First-principles data

r2SCAN meta-GGA gives Cs<sub>2</sub>S<sub>2</sub>O<sub>8</sub> (space group P2<sub>1</sub>/c) a rms displacement along one axis at 0 K (Cs) of 0.052 Å, a rms displacement along one axis at 0 K (S) of 0.054 Å and a rms displacement along one axis at 0 K (O) of 0.078 Å.

r2SCAN meta-GGA gives GaSb<sub>3</sub>P<sub>6</sub>O<sub>24</sub> (space group R3) a rms displacement along one axis at 0 K (Ga) of 0.037 Å, a rms displacement along one axis at 0 K (Sb) of 0.029 Å, a rms displacement along one axis at 0 K (P) of 0.038 Å and a rms displacement along one axis at 0 K (O) of 0.059 Å.

r2SCAN meta-GGA predicts that Au<sub>3</sub>SbS<sub>3</sub> (space group R3c) has a rms displacement along one axis at 0 K (Au) of 0.042 Å, a rms displacement along one axis at 0 K (Sb) of 0.042 Å and a rms displacement along one axis at 0 K (S) of 0.052 Å.

r²SCAN+rVV10 gives Ba<sub>2</sub>SiS<sub>4</sub> (space group Pnma) a rms displacement along one axis at 0 K (Ba) of 0.044 Å, a rms displacement along one axis at 0 K (Si) of 0.048 Å and a rms displacement along one axis at 0 K (S) of 0.060 Å.

r2SCAN meta-GGA predicts that BiSrBa<sub>3</sub>O<sub>6</sub> (space group R-3) has a rms displacement along one axis at 0 K (Ba) of 0.038 Å, a rms displacement along one axis at 0 K (Sr) of 0.041 Å, a rms displacement along one axis at 0 K (Bi) of 0.030 Å and a rms displacement along one axis at 0 K (O) of 0.068 Å.

r²SCAN+rVV10 predicts that orthorhombic CuGeO<sub>3</sub> has a rms displacement along one axis at 0 K (Cu) of 0.043 Å, a rms displacement along one axis at 0 K (Ge) of 0.037 Å and a rms displacement along one axis at 0 K (O) of 0.058 Å.

r2SCAN meta-GGA predicts that RuY<sub>3</sub>O<sub>6</sub> (space group R-3) has a rms displacement along one axis at 0 K (Y) of 0.034 Å, a rms displacement along one axis at 0 K (Ru) of 0.029 Å and a rms displacement along one axis at 0 K (O) of 0.055 Å.

r2SCAN meta-GGA gives Rh<sub>6</sub>CaAs<sub>4</sub> (space group P-6m2) a rms displacement along one axis at 0 K (Ca) of 0.050 Å, a rms displacement along one axis at 0 K (Rh) of 0.036 Å and a rms displacement along one axis at 0 K (As) of 0.037 Å.

r2SCAN meta-GGA gives Y2Pd2In (space group P4/mbm) a rms displacement along one axis at 0 K (Y) of 0.042 Å, a rms displacement along one axis at 0 K (Pd) of 0.043 Å and a rms displacement along one axis at 0 K (In) of 0.043 Å.

r²SCAN+U gives CrCaP<sub>2</sub>O<sub>7</sub> (space group P-1) a rms displacement along one axis at 0 K (Ca) of 0.051 Å, a rms displacement along one axis at 0 K (Cr) of 0.044 Å, a rms displacement along one axis at 0 K (P) of 0.041 Å and a rms displacement along one axis at 0 K (O) of 0.059 Å.

r2SCAN meta-GGA predicts that K<sub>2</sub>C<sub>2</sub>O<sub>4</sub>·H<sub>2</sub>O (space group C2/c) has a rms displacement along one axis at 0 K (K) of 0.064 Å, a rms displacement along one axis at 0 K (H) of 0.137 Å, a rms displacement along one axis at 0 K (C) of 0.061 Å and a rms displacement along one axis at 0 K (O) of 0.077 Å.

r2SCAN meta-GGA gives K<sub>2</sub>TeO<sub>3</sub> (space group P-3) a rms displacement along one axis at 0 K (K) of 0.063 Å, a rms displacement along one axis at 0 K (Te) of 0.041 Å and a rms displacement along one axis at 0 K (O) of 0.076 Å.

r2SCAN meta-GGA predicts that VHfGe (space group I4/mmm) has a rms displacement along one axis at 0 K (Hf) of 0.029 Å, a rms displacement along one axis at 0 K (V) of 0.041 Å and a rms displacement along one axis at 0 K (Ge) of 0.035 Å.

r2SCAN meta-GGA predicts that Sc2TiO5 (space group Pnma) has a rms displacement along one axis at 0 K (Sc) of 0.045 Å, a rms displacement along one axis at 0 K (Ti) of 0.039 Å and a rms displacement along one axis at 0 K (O) of 0.058 Å.

r²SCAN+U predicts that orthoferrite FeTbO<sub>3</sub> has a rms displacement along one axis at 0 K (Tb) of 0.031 Å, a rms displacement along one axis at 0 K (Fe) of 0.037 Å and a rms displacement along one axis at 0 K (O) of 0.054 Å.

r2SCAN meta-GGA predicts that ordered Sr<sub>0.5</sub>Ca<sub>1.5</sub>Si (space group Pmc2<sub>1</sub>) has a rms displacement along one axis at 0 K (Sr) of 0.047 Å, a rms displacement along one axis at 0 K (Ca) of 0.057 Å and a rms displacement along one axis at 0 K (Si) of 0.058 Å.

r2SCAN meta-GGA predicts that beta-HfB<sub>2</sub>O<sub>5</sub> has a rms displacement along one axis at 0 K (Hf) of 0.026 Å, a rms displacement along one axis at 0 K (B) of 0.047 Å and a rms displacement along one axis at 0 K (O) of 0.048 Å.

r2SCAN meta-GGA gives Zn<sub>3</sub>YN<sub>3</sub> (space group P6<sub>3</sub>/mmc) a rms displacement along one axis at 0 K (Y) of 0.034 Å, a rms displacement along one axis at 0 K (Zn) of 0.043 Å and a rms displacement along one axis at 0 K (N) of 0.054 Å.

r²SCAN+rVV10 gives ordered BaSe<sub>1.5</sub>S<sub>0.5</sub> (space group P1) a rms displacement along one axis at 0 K (Ba) of 0.042 Å, a rms displacement along one axis at 0 K (Se) of 0.049 Å and a rms displacement along one axis at 0 K (S) of 0.061 Å.

r²SCAN+rVV10 predicts that Ca3P2 (space group Ia-3) has a rms displacement along one axis at 0 K (Ca) of 0.053 Å and a rms displacement along one axis at 0 K (P) of 0.055 Å.

r2SCAN meta-GGA predicts that PtAg<sub>6</sub>F<sub>12</sub> (space group R-3) has a rms displacement along one axis at 0 K (Ag) of 0.047 Å, a rms displacement along one axis at 0 K (Pt) of 0.034 Å and a rms displacement along one axis at 0 K (F) of 0.075 Å.

r2SCAN meta-GGA predicts that Th2N2Se (space group P-3m1) has a rms displacement along one axis at 0 K (Th) of 0.026 Å, a rms displacement along one axis at 0 K (N) of 0.056 Å and a rms displacement along one axis at 0 K (Se) of 0.041 Å.

r²SCAN+rVV10 gives ZnSnSbAs (space group Cc) a rms displacement along one axis at 0 K (Zn) of 0.049 Å, a rms displacement along one axis at 0 K (Sn) of 0.040 Å, a rms displacement along one axis at 0 K (Sb) of 0.039 Å and a rms displacement along one axis at 0 K (As) of 0.043 Å.

r2SCAN meta-GGA predicts that TiAgTeO<sub>6</sub> (space group C2/c) has a rms displacement along one axis at 0 K (Ag) of 0.038 Å, a rms displacement along one axis at 0 K (Ti) of 0.042 Å, a rms displacement along one axis at 0 K (Te) of 0.031 Å and a rms displacement along one axis at 0 K (O) of 0.056 Å.

r²SCAN+rVV10 gives Cs2ZrCl6 (space group Fm-3m) a rms displacement along one axis at 0 K (Cs) of 0.051 Å, a rms displacement along one axis at 0 K (Zr) of 0.045 Å and a rms displacement along one axis at 0 K (Cl) of 0.065 Å.

r²SCAN+rVV10 gives TiCs<sub>2</sub>Cl<sub>6</sub> (space group Fm-3m) a rms displacement along one axis at 0 K (Cs) of 0.049 Å, a rms displacement along one axis at 0 K (Ti) of 0.050 Å and a rms displacement along one axis at 0 K (Cl) of 0.063 Å.

r2SCAN meta-GGA gives VAsO<sub>4</sub> (space group P2<sub>1</sub>/c) a rms displacement along one axis at 0 K (V) of 0.040 Å, a rms displacement along one axis at 0 K (As) of 0.034 Å and a rms displacement along one axis at 0 K (O) of 0.059 Å.

r2SCAN meta-GGA gives BeP<sub>2</sub> (space group C2/c) a rms displacement along one axis at 0 K (Be) of 0.064 Å and a rms displacement along one axis at 0 K (P) of 0.046 Å.

r²SCAN+rVV10 predicts that YBa<sub>2</sub>Se<sub>3</sub> (space group C2/m) has a rms displacement along one axis at 0 K (Ba) of 0.039 Å, a rms displacement along one axis at 0 K (Y) of 0.042 Å and a rms displacement along one axis at 0 K (Se) of 0.043 Å.

r2SCAN meta-GGA gives Cu2OCl2 (space group Fddd) a rms displacement along one axis at 0 K (Cu) of 0.046 Å, a rms displacement along one axis at 0 K (O) of 0.056 Å and a rms displacement along one axis at 0 K (Cl) of 0.061 Å.

r2SCAN meta-GGA predicts that Na<sub>2</sub>Zn(SO<sub>4</sub>)<sub>2</sub>·4H<sub>2</sub>O (space group P2<sub>1</sub>/c) has a rms displacement along one axis at 0 K (Na) of 0.069 Å, a rms displacement along one axis at 0 K (Zn) of 0.047 Å, a rms displacement along one axis at 0 K (H) of 0.137 Å, a rms displacement along one axis at 0 K (S) of 0.046 Å and a rms displacement along one axis at 0 K (O) of 0.068 Å.

r²SCAN+U predicts that MnBaO<sub>2</sub>Br (space group Cmcm) has a rms displacement along one axis at 0 K (Ba) of 0.039 Å, a rms displacement along one axis at 0 K (Mn) of 0.044 Å, a rms displacement along one axis at 0 K (O) of 0.060 Å and a rms displacement along one axis at 0 K (Br) of 0.052 Å.